Simulation summary

formula & symmetry & case & theory & remark & result \\
\hline
AlGaO3 & C2/c & - & HSE06 & - & formation energy -2.60 eV atom⁻¹ \\
Hf$_{4}$Ta$_{4}$MnRu$_{7}$ & P$\bar{4}$3m & - & AM05 & - & density of electronic states g(E) within roughly 0.4 eV on either side of the Fermi level 0.823 states/eV per atom \\
Ta$_{4}$RhAl & I422 & - & SOGGA11 & - & density of electronic states g(E) within roughly 0.2 eV on either side of the Fermi level 1.013 states/eV per atom \\
Sb$_{2}$S$_{7}$ & P$\bar{1}$ & -3% isotropic strain within the (001) plane & r²SCAN+D3(BJ) & - & longest Sb bond length in the first coordination shell 2.577 Å \\
PbZn$_{4}$SSe$_{4}$ & R3m & - & HSE06 & doubtful: it includes the strain energy of another functional's geometry & formation energy -0.53 eV atom⁻¹ \\
double perovskite Ba$_{2}$YSbO$_{6}$ & - & - & MACE-MPA-0 (machine-learned potential) & - & atomic volume 15.5 Å³/atom \\
AuIn3As2Se2 & P-4m2 & - & HSE06 & doubtful: the k-mesh, or the interpolation on it, may be too coarse & calculated E$_{gap}$ 0.18 eV \\
ordered Mg$_{0.5}$Zn$_{0.5}$Se & Pmn2$_{1}$ & - & PBEsol & - & atomic volume 24.2 Å³/atom \\
Nb$_{5}$Se$_{4}$ & I4/m & +3% isotropic strain within the (110) plane & r2SCAN & - & density of electronic states g(E) within roughly 0.2 eV on either side of the Fermi level 0.513 states/eV per atom; strain-induced change in total energy 21.48 meV/atom; direction-averaged in-plane stress σ$_{ip}$ (positive for tension) 5.766 GPa \\
Ti$_{2}$NbCrC$_{3}$ & Cm & - & PET-OMat-S (machine-learned potential) & - & formation energy -0.60 eV atom⁻¹ \\
Sc$_{8}$Si & I4/mmm & - & PBEsol & - & softest optical mode frequency at q = 0 (negative if unstable) 125.1 cm⁻¹ \\
Ti3Co5 & P4/mmm & - & r2SCAN & - & bulk modulus B$_{0}$ 165 GPa \\